clean NiSi(010) (Pnma setting, b the shortest axis), C atom (bonded to 3 H and C; one of 3 alike) of intact adsorbed tBuOH, adsorbed at a surface density of 0.89 × 10¹⁴ per cm² by RPBE ΔSCF on r2SCAN+rVV10 geometries (remark: its lab check passed, but had no case like this; the thin slab distorts; the surface is metastable, as it has a lower form; the hole is probably overscreened in this small cell) -> C 1s core-level binding energy (CLBE, Fermi-level reference, aligned to one measured peak) 285.44 eV
bare wurtzite ZnO(10-10), C atom (in CH3; bonded to 3 H, and to Zn of the surface) of the adsorbed product of the step AlMe2(OiPr) → AlMe(OiPr)* + Me*, coverage 0.75 per nm² by r2SCAN ΔSCF on r2SCAN+rVV10 geometries (remark: its lab check passed, but had no case like this; the product may have lower forms) -> C 1s BE (vs. E$_{vac}$ of the adsorbate-free surface, one-point calibration to experiment) 287.85 eV
clean amorphous Al$_{2}$O$_{3}$, C atom (in CH3; bonded to 3 H, and to Al of the surface) of reacted GaMe3 (split into C2H6Ga (on O) and CH3 (on Al)), adsorbed at a surface density of 0.90 × 10¹⁴ per cm² by PBEsol ΔSCF on r2SCAN+rVV10 geometries (remark: its lab check passed, but had no case like this; one small patch, and a learned potential made the glass; other products may be lower) -> C 1s BE (vs. E$_{vac}$ of the adsorbate-free surface, one-point calibration to experiment) 288.89 eV
β-Si$_{3}$N$_{4}$ (0001) facet functionalized with NH$_{2}$ at 6.0/nm² and NH at 6.0/nm², C atom (in C5H4F3O2, which has no bond to the surface; bonded to 3 F and C) of reacted trifluoroacetylacetone (enol) (split into C5H4F3O2 (with no bond to the surface) and H (on N)), adsorbed at a surface density of 0.67 × 10¹⁴ per cm² by PBEsol ΔSCF on r2SCAN+rVV10 geometries (remark: its lab check passed, but had no case like this; other products may be lower; less sure, as electrons probably drifted into a level that the hole pulls down) -> C 1s BE (vs. E$_{vac}$ of the adsorbate-free surface, one-point calibration to experiment) 295.85 eV
amorphous HfO$_{2}$ bearing 6.7 OH groups per square nanometer, C atom (bonded to 3 H and Si; one of 3 alike) of intact adsorbed SiMe3F, adsorbed at a surface density of 0.84 × 10¹⁴ per cm² by r2SCAN ΔSCF on r2SCAN+rVV10 geometries (remark: its lab check passed, but had no case like this; one small patch, and a learned potential made the glass) -> C 1s BE (vs. E$_{vac}$ of the adsorbate-free surface, one-point calibration to experiment) 289.30 eV
Ru(0001) slab with an ordered (2×2) overlayer of O adatoms in threefold hcp positions (¼ monolayer), C atom (bonded to 2 H, N and C) of intact adsorbed (3-aminopropyl)triethoxysilane, adsorbed at a surface density of 0.57 × 10¹⁴ per cm² by PBEsol ΔSCF on r2SCAN+rVV10 geometries (remark: its lab check passed, but had no case like this) -> C 1s core-level binding energy (CLBE, Fermi-level reference, aligned to one measured peak) 285.86 eV
(0001) face of hexagonal-phase La$_{2}$O$_{3}$ after hydroxylation, with OH at an areal density of 10.0 nm⁻², C atom (in C4H13HfN2O; bonded to 3 H and N; one of 4 alike) of the adsorbed product of the step O-Hf(NMe2)3* + H2O → O-Hf(NMe2)2(OH)* + HNMe2 (earlier: Hf(NMe2)4 binds at O-H and loses NMe2 as HNMe2), adsorbed at a surface density of 0.83 × 10¹⁴ per cm² by r2SCAN ΔSCF on r2SCAN+rVV10 geometries (remark: its lab check passed, but had no case like this; one of several forms of this termination; the surface is metastable, as it has a lower form; the product may have lower forms; a little less sure, as it converged slowly) -> C 1s BE (vs. E$_{vac}$ of the adsorbate-free surface, one-point calibration to experiment) 288.96 eV
(111)-oriented TiN with one NH on every N site of the next growth layer, C atom (bonded to 2 H, C and Al; one of 3 alike) of intact adsorbed AlEt3, adsorbed at a surface density of 1.08 × 10¹⁴ per cm² by RPBE ΔSCF on r2SCAN+rVV10 geometries (remark: its lab check passed, but had no case like this; an idealized termination; the hole is probably overscreened in this small cell) -> C 1s core-level binding energy (CLBE, Fermi-level reference, aligned to one measured peak) 283.78 eV
Rh(111) (clean surface), C atom (in CH3; bonded to 3 H, and to Rh of the surface) of the adsorbed product of the step SiMe3* → SiMe2* + Me* (earlier: SiMe3(NMe2) dissociates at its bond to NMe2), adsorbed at a surface density of 1.01 × 10¹⁴ per cm² by r2SCAN ΔSCF on r2SCAN+rVV10 geometries (remark: its lab check passed, but had no case like this; the product may have lower forms) -> C 1s core-level binding energy (CLBE, Fermi-level reference, aligned to one measured peak) 282.84 eV
amorphous SiO$_{2}$ bearing 4.1 OH groups per square nanometer, C atom (in a molecule with no bond to the surface; bonded to 3 H and C) of intact adsorbed HNEtMe, adsorbed at a surface density of 0.69 × 10¹⁴ per cm² by PBEsol ΔSCF on r2SCAN+rVV10 geometries (remark: its lab check passed, but had no case like this; one small patch, and a learned potential made the glass; the surface is metastable, as it has a lower form; at best metastable, as a reacted form is lower) -> C 1s BE (vs. E$_{vac}$ of the adsorbate-free surface, one-point calibration to experiment) 290.08 eV
bare Ti(0001), C atom (in C5H7O; bonded to H and 2 C, and to Ti of the surface) of reacted acetylacetone (enol) (split into C5H7O (on Ti), O (on Ti) and H (on Ti)), coverage 0.84 per nm² by PBEsol ΔSCF on r2SCAN+rVV10 geometries (remark: its lab check passed, but had no case like this; other products may be lower) -> C 1s core-level binding energy (CLBE, Fermi-level reference, aligned to one measured peak) 284.07 eV
0.25 ML O(fcc)/Pt(111)-(2×2), C atom (in C9H9O3Ru; bonded to O and Ru) of the adsorbed product of the step Ru(dmbd)(CO)3 → C9H9O3Ru* + H* (Ru(dmbd)(CO)3 dissociates at a C-H bond of one of the diene's methyls; dmbd = 2,3-dimethylbutadiene), adsorbed at a surface density of 0.94 × 10¹⁴ per cm² by PBEsol ΔSCF on r2SCAN+rVV10 geometries (remark: its lab check passed, but had no case like this; the program warned about the relaxation's electronic state; the product may have lower forms) -> C 1s core-level binding energy (CLBE, Fermi-level reference, aligned to one measured peak) 286.34 eV
clean Cu$_{2}$O(111) slab, C atom (bonded to O and Mo; one of 4 alike) of intact adsorbed Mo(CO)6, adsorbed at a surface density of 0.81 × 10¹⁴ per cm² by HSE06 ΔSCF on r2SCAN+rVV10 geometries (remark: its lab check passed, but had no case like this; another termination may be more stable; the surface is metastable, as it has a lower form; partly dissociated, with a bond stretched by over 18%; includes a rearrangement of the slab; a bond of the surface opens; less sure, as electrons probably drifted into a level that the hole pulls down) -> C 1s BE (vs. E$_{vac}$ of the adsorbate-free surface, one-point calibration to experiment) 292.54 eV
Mo(110) (clean surface), C atom (in CH3; bonded to 3 H, and to 3 Mo of the surface) of reacted ZnMe2 (split into CH3Zn (on Mo) and CH3 (on Mo)), adsorbed at a surface density of 0.89 × 10¹⁴ per cm² by r2SCAN ΔSCF on r2SCAN+rVV10 geometries (remark: its lab check passed, but had no case like this; other products may be lower) -> C 1s core-level binding energy (CLBE, Fermi-level reference, aligned to one measured peak) 284.18 eV
hydroxylated β-Ga2O3(010), with 5.8 terminal OH and 5.8 bridging OH per nm², C atom (in C4H10Ga; bonded to 3 H and C; C-C 1.54 Å) of the adsorbed product of the step O-H* + GaEt3 → O-GaEt2* + C2H6, coverage 0.73 per nm² by HSE06 ΔSCF on r2SCAN+rVV10 geometries (remark: its lab check passed, but had no case like this; the product may have lower forms) -> C 1s BE (vs. E$_{vac}$ of the adsorbate-free surface, one-point calibration to experiment) 289.55 eV
clean (11$\bar{2}$0) surface of the 4H polytype of SiC, C atom (bonded to 3 H and O) of intact adsorbed MeOH, adsorbed at a surface density of 0.93 × 10¹⁴ per cm² by r2SCAN ΔSCF on r2SCAN+rVV10 geometries (remark: at best metastable, as a reacted form is lower; less sure, as electrons probably drifted into a level that the hole pulls down) -> C 1s BE (vs. E$_{vac}$ of the adsorbate-free surface, one-point calibration to experiment) 292.20 eV, XPS chemical shift of C 1s from the substrate component 4.39 eV, final-state (screening) contribution to the C 1s binding energy shift from the substrate line 1.90 eV